Formula	Case	Theory	Remark	Net Bader charge on the adsorbate [e]	Work function change on adsorption [eV]	Highest harmonic wavenumber of the adsorbate [cm-1]
Ir(hfac)(CO)2 adsorbed on Ir(211) precovered with 7.7 CO per nm²	1.82 nm² cell, hfac: hexafluoroacetylacetonate	rev-vdW-DF2	it may split as it lands	-0.66	0.05	3065